With PBEsol0+SOC, we obtain for Mg<sub>3</sub>Pb<sub>3</sub>Se<sub>5</sub>Te (space group P3m1) a theoretical minimum direct band gap of 1.980 eV.
Calculations on YCu<sub>2</sub>Pb (space group Fm-3m) with DFT-r2SCAN yield a formation energy per atom of -0.2 eV/atom.
Calculations on Cs<sub>2</sub>PbCl<sub>2</sub>At<sub>2</sub> (space group I4/mmm) (pressurized to 1.5 GPa) with DFT-HSE06 yield a mean atomic volume of 42 Å^3/atom.
Calculations on Nb<sub>4</sub>Ti<sub>2</sub>Mo<sub>3</sub> (space group P-3m1) with DFT-r2SCAN yield an ab-plane electron-phonon resistivity at 300 K of 41.77 μΩ cm, a phonon contribution to the c-axis resistivity at 300 K of 42.13 μΩ cm, an e-ph coupling constant of 0.977 and a 300 K electron mean free path of 2.166 nm.
With PET-OMat-S (machine-learned potential), we obtain for La<sub>2</sub>Ge<sub>2</sub>Te (space group R-3m) a mean atomic volume of 28 Å^3/atom.
With DFT (LDA), we obtain for IrRuO<sub>4</sub> (space group Cmmm) (1/1 SL) a mean atomic volume of 10 Å^3/atom.
With SevenNet-0 (machine-learned potential), we obtain for LaYNb<sub>2</sub>O<sub>8</sub> (space group I-4) an ω<sub>max</sub>(Γ) of the simulation cell of 768.8 1/cm.
With BEEF-vdW, we obtain for Ca<sub>2</sub>PtH<sub>4</sub> (space group I4/mmm) a mean atomic volume of 13 Å^3/atom.